HSE06 gives TiGeO4 (Cmmm) a calculated band gap of 2.82 eV.
r²SCAN gives the (010) face of ordered Sn0.5Si0.5O2 (P21212) (9.8 Å film) a surface energy of 1.12 J/m².
GGA-PBE predicts that Ni2MnGa (I4/mmm) has a magnetic moment of 1.02 μB per atom. In the lab, Ni2MnGa (martensite) shows a saturation moment per atom of 1 μB (approximate, read from composition map).
PBE+D3(BJ) predicts that Al2Te3 (R3) has a lattice constant a of 7.170 Å and a lattice constant c of 20.69 Å.
LDA predicts that the (11-20) face of CuAl (R-3m) (5.5 Å film) (remark: doubtful) has a density of states within about 0.2 eV of the Fermi level of 0.415 states/eV per atom.
r²SCAN+rVV10 predicts that Ga4N3P (P3m1) has a density of states within about 0.4 eV of the Fermi level of 0.046 states/eV per atom.
GFN1-xTB (tight binding) gives MoTaW14 (I-42m) a bulk modulus of 275 GPa.
revPBE+D3(BJ) gives the (110) face of chalcopyrite AlCuTe2 (8.6 Å film) an electron affinity of 3.92 eV.